Simulation summary

We ran rev-vdW-DF2 on the reaction chd* → cyclo[CH2CHCHCHCHCH]* + H* on Ir(111) precovered with 3.1 acac per nm² (1.61 nm² cell, acac: acetylacetonate, chd: 1,3-cyclohexadiene) (remark: the layer has a lower arrangement that the search missed; the layer rearranges into a higher form than its reference, and a lower one may exist; the search may have missed a lower arrangement of the layer) and found that its C-H distance in the transition state (breaking bond) is 1.46 Å, its magnitude of the transition state's imaginary frequency (rigid slab) is 737 cm-1, its net Bader charge on the adsorbate in the transition state is -0.06 e and its zero-point correction to the forward barrier is -0.08 eV.